{"compound": "orthorhombic ordered SnS0.2Te0.8", "space_group": "Imm2, no. 44", "system": "+3% equibiaxial strain in (100)", "method": "PET-MAD-S 1.6 (machine-learned potential)", "energy difference ΔE with respect to the unstrained lattice [meV per atom]": 12.08, "average in-plane stress (tensile positive) [GPa]": 1.684}